Calculated properties

PBEsol predicts that Mo substituting for Mn (MoMn) in MnIr7 (space group I4/mmm) (1 in every 4 substituted) has an energy of substitution of -0.73 eV. r2SCAN gives Zn substituting for Co (next to 9 Co and 3 Rh) in RhCo2Ag (space group P3m1) (1 in 18) (remark: doubtful: the cells may differ in a second way, such as a distortion that only some of them made, so their differences needn't come from the stated change) an energy of substitution of -0.24 eV. AM05 gives Si substituting for As (SiAs) in Ca2AlGeAs (space group P-1) (1 in every 6 substituted) (remark: doubtful: it includes the strain energy of another functional's geometry) an energy of substitution of 2.25 eV. r2SCAN gives In substituting for Hg (InHg) in K2HgSnSe4 (space group I-42m) (1 in every 4 substituted) an energy of substitution of -0.23 eV. r2SCAN predicts that Ni substituting for Co (NiCo) in Rh7Co (space group Fm-3m) (1 in every 4 substituted) (remark: not the ground state) has an energy of substitution of 0.03 eV. r2SCAN predicts that Co substituting for Si (CoSi) in Nb5Si3 (space group P6_3/mcm) (1 in every 12 substituted) has an energy of substitution of 1.79 eV. r2SCAN predicts that Nb substituting for Pt (NbPt) (site 3 of 3) in Pt3Al (space group P4/mbm) (1 in every 24 substituted) has an energy of substitution of -0.91 eV. HSE06 predicts that Cd substituting for Al in Ni3CuAl4 (space group Im-3m) (1 in 16) (remark: doubtful) has an energy of substitution of 1.58 eV. r2SCAN gives Hf substituting for Zr (HfZr) (7-fold site) in Zr5Ge4 (space group P6_3/mcm) (1 in every 20 substituted) an energy of substitution of 0.30 eV. r2SCAN predicts that F substituting for O (FO) (3-fold site) in K2Li2RhO4 (space group C2/m) (1 in every 16 substituted) has an energy of substitution of -1.52 eV. r2SCAN+D3(BJ) gives Zr substituting for Ta in HfTa2Nb2C5 (space group R-3m) (1 in 8) an energy of substitution of -0.81 eV. PET-OMat-S (machine-learned potential) predicts that Sb substituting for Sn (SbSn) in ordered Ge0.5SiSn0.5C (space group P6_3mc) (1 in every 8 substituted) has an energy of substitution of 1.41 eV. r2SCAN predicts that Br substituting for Se (BrSe) in Cu2SiSe4 (space group I-42m) (1 in every 20 substituted) has an energy of substitution of -0.53 eV. HSE06+D3(BJ) gives Lu substituting for Pt (LuPt) in sudovikovite (PtSe2) (1 in every 9 substituted) (remark: doubtful: it includes the strain energy of another functional's geometry) an energy of substitution of -1.99 eV. HSE06 predicts that Ga substituting for Al (site 1 of 3) in Ca2Pt3CuAl4 (space group C222) (1 in 12) has an energy of substitution of 0.35 eV. HSE06 gives Li substituting for Zn (LiZn) in ordered Mg2.5Zn0.5Ag (space group Pbam) (1 in every 4 substituted) an energy of substitution of -0.09 eV.